With DFT-r2SCAN, we obtain for titanium-doped GeO₂ in the rutile (P42/mnm) structure (Ti on 6.25% of Ge sites, 2.2×10²¹ Ti atoms per cm³) (periodic charge-neutral doping, pristine r2SCAN lattice constants, SOC not included) (remark: not checked against measurements) a mean energy of the lowest Ti d level in the conduction band above the valence band edge of 3.37 eV, a bottom of the lowest Ti d level in the conduction band, above the valence band edge of 3.22 eV, an upper edge of the lowest Ti d-derived band in the conduction band, above the VBM of 3.50 eV, an occupancy of the lowest-energy Ti d-like state in the CB of 0.0 % and a share on Ti of the lowest Ti d level in the conduction band of 81 %.